First-principles data

1. rhombohedral AlGa$_2$Rh$_4$Y (R-3m, no. 166), neutral missing Y atom (VY), supercell of 32 atoms: GGA-PBEsol density of states within about 0.4 eV of the Fermi level 0.250 states/eV per atom
2. triclinic In$_6$Zr$_5$Mg (P-1, no. 2), Hf-for-Zr substitution (HfZr) (next to 8 In, 1 Mg and 3 Zr), 1 out of 10: SevenNet-0 (machine-learned potential) substitution energy 0.31 eV
3. rhombohedral GeAs$_2$Te$_4$ (R-3m, no. 166), vanadium-for-Te substitution (3-fold site), 1 out of 16: r2SCAN+rVV10 lattice constant a 4.066 Å, lattice constant c 39.13 Å, mean distance from the doped site to its 3 nearest neighbours 2.681 Å, change in volume per atom -4.173 %
4. YScTe (P4/nmm), (100) surface, 12.6 Å film: r²SCAN density of states within about 0.2 eV of the Fermi level 0.850 states/eV per atom
5. cubic AlCr$_4$AgS$_8$ (F-43m, no. 216): HSE (remark: not the ground state) computed widest gap near the Fermi level 1.879 eV, computed gap between filled and empty levels 1.879 eV, largest spin moment on one atom 3.087 μB
6. tetragonal TaHf$_4$N$_4$ (I4/m, no. 87): HSE computed band gap 0.00 eV
7. tetragonal TiMg$_2$O$_4$, Ca-for-Mg substitution (CaMg) (6-fold site), 1 out of 8: r²SCAN lattice constant a 6.056 Å, lattice constant c 8.451 Å, mean distance from the doped site to its 6 nearest neighbours 2.245 Å, change in volume per atom 3.484 %
8. (110) tetragonal HfScP$_2$ surface (I4$_1$/amd, no. 141), 5.5 Å thick layer: r²SCAN surface energy 1.78 J/m2
9. CoSe2 (P-3m1), sheet, 2 layers: rVV10 density of states within about 0.2 eV of the Fermi level 0.836 states/eV per atom
10. rhombohedral Ta$_4$SeS$_7$ (R3m, no. 160): r²SCAN computed band gap 0.00 eV
11. (11-20) rhombohedral CuAgF$_6$ surface (R-3, no. 148), 5.2 Å thick layer: HISS computed smallest direct gap 2.893 eV, largest spin moment on one atom 0.087 μB
12. (100) tetragonal HfBa$_2$Se$_4$ surface (I4/mmm, no. 139), 10.2 Å thick layer: r²SCAN ionization energy 4.66 eV
13. (110) orthorhombic PbCsI$_3$ surface (Cmcm, no. 63), 9.0 Å thick layer: r²SCAN electron affinity 2.96 eV
14. trigonal Ni$_3$Ti$_2$Si$_4$ (P-3m1, no. 164), Ta-for-Ti substitution (TaTi), 1 out of 8: DFT-LDA density of states within about 0.4 eV of the Fermi level 0.417 states/eV per atom
15. monoclinic ScYLa$_2$O$_6$ (Pm, no. 6): HSE computed widest gap near the Fermi level 5.295 eV, computed gap between filled and empty levels 5.295 eV
16. (10-10) rhombohedral Al$_2$GaNi$_4$Y surface (R-3m, no. 166), 5.8 Å thick layer: r2SCAN+rVV10 density of states within about 0.2 eV of the Fermi level 0.591 states/eV per atom
17. HP2-SiS$_2$, Ir-for-Si substitution (IrSi) (site 1 of 3), 1 out of 12: OFR2 net spin moment of the cell 1 μB, largest spin moment on one atom 0.430 μB
18. (100) tetragonal PdRuLaSi$_2$ surface (I-4m2, no. 119), 12.3 Å thick layer: GGA-PBEsol work function 3.93 eV
19. (100) tetragonal CuPtSrAs$_2$ surface (P4/nmm, no. 129), 4.3 Å thick layer: r2SCAN+SOC work function 3.63 eV
20. AlTi$_2$C MAX phase, Si-for-C substitution (SiC), 1 out of 8: AM05 density of states within about 0.4 eV of the Fermi level 0.441 states/eV per atom
21. monoclinic Sn$_5$Au$_2$Sr$_5$ (C2/m, no. 12), neutral Sr antisite on the Sn site (SrSn) (8-fold site), supercell of 36 atoms: r2SCAN+SOC (remark: doubtful: a label or description may not fit the structure that was computed) density of states within about 0.4 eV of the Fermi level 0.447 states/eV per atom
22. Ti3Sn2N5 (C2/m), (100) surface, 5.0 Å film: DFT-LDA work function 4.17 eV
23. (010) monoclinic Y$_6$C$_2$N surface (C2/m, no. 12), 3.5 Å thick layer: sX-LDA work function 2.92 eV
24. orthorhombic NaH$_3$O$_2$ (Pbca, no. 61), free-standing 2D crystal, 2-layer-thick film: r2SCAN+D3(BJ)-ATM cleavage energy 0.37 J/m2